Computed values

ScCu2Zn (#123) by BEEF-vdW => N(E) within ~0.2 eV of EF 0.555 states/eV per atom, mean carrier speed at the Fermi energy 4.949 10⁵ m/s